r2SCAN gives Al2RuO5 in Pnna an enthalpy of formation of -2.34 eV atom⁻¹.
r2SCAN+U gives Ni3ZrO5 in Cmcm an enthalpy of formation of -2.03 eV atom⁻¹.
r2SCAN gives Ba3 O5 Zr1 in C2/c, no. 15 an enthalpy of formation of -3.23 eV atom⁻¹.
r2SCAN+rVV10 gives Ag1 La1 O5 Sb2 in P21, no. 4 an enthalpy of formation of -1.96 eV atom⁻¹.
r2SCAN+rVV10 predicts that Ag1 P3 Ru2 in P21/m, no. 11 (spin polarisation off) has an enthalpy of formation of -0.49 eV atom⁻¹.
r2SCAN+rVV10 predicts that As3 Ga2 Sb1 in P-3m1, no. 164 has an enthalpy of formation of -0.03 eV atom⁻¹.
r2SCAN+U predicts that Mg3 Mn2 O5 in R-3m, no. 166 has an enthalpy of formation of -2.60 eV atom⁻¹.
r2SCAN+U+rVV10 gives As4 F25 Fe2 H3 O2 in Pmc21, no. 26 an enthalpy of formation of -2.17 eV atom⁻¹.
r2SCAN+rVV10 predicts that YbSiBr6 in P-1 has an enthalpy of formation of -1.40 eV atom⁻¹.
r2SCAN+rVV10 gives Nd1 Pd2 Sb1 in Pnma, no. 62 (spin polarisation off) an enthalpy of formation of -0.93 eV atom⁻¹.
r2SCAN gives Ca1 Sb1 Si2 in C2/m, no. 12 an enthalpy of formation of -0.32 eV atom⁻¹.
r2SCAN+U gives Mo1 O4 Sr2 in Cmce, no. 64 an enthalpy of formation of -2.77 eV atom⁻¹.
r2SCAN+rVV10 predicts that Au1 Mg1 S4 Sc1 Si1 in P3m1, no. 156 has an enthalpy of formation of -1.09 eV atom⁻¹.
r2SCAN+U predicts that Cu1 O3 Pd2 in Cmme, no. 67 has an enthalpy of formation of -0.72 eV atom⁻¹.
r2SCAN predicts that Al2 Co10 Y1 in Immm, no. 71 has an enthalpy of formation of -0.13 eV atom⁻¹.
r2SCAN gives Si1 U3 in Immm, no. 71 (spin polarisation off) an enthalpy of formation of -0.17 eV atom⁻¹. In the lab, Si1 U3 (I4/mcm) shows a formation enthalpy of -22 kcal/mol (298 K).
r2SCAN gives RbSmGaH7 in I4/mmm an enthalpy of formation of -0.17 eV atom⁻¹.
r2SCAN+rVV10 gives Ge1 Li1 Se1 in C2/c, no. 15 an enthalpy of formation of -0.74 eV atom⁻¹.
r2SCAN+U predicts that Cr2 Ni1 O6 Zr1 in P21/c, no. 14 has an enthalpy of formation of -2.52 eV atom⁻¹.
r2SCAN predicts that Lu1 Nb1 O3 in Immm, no. 71 has an enthalpy of formation of -3.14 eV atom⁻¹.
r2SCAN gives Al2 N3 Y1 in Cmc21, no. 36 an enthalpy of formation of -1.64 eV atom⁻¹.
r2SCAN predicts that Ba2 Lu1 O5 in P1, no. 1 has an enthalpy of formation of -2.66 eV atom⁻¹.
r2SCAN predicts that CoTi2WN5 in P1 has an enthalpy of formation of -0.93 eV atom⁻¹.
r2SCAN predicts that Ca1 Ga2 O5 Pt1 in P21/m, no. 11 has an enthalpy of formation of -1.89 eV atom⁻¹.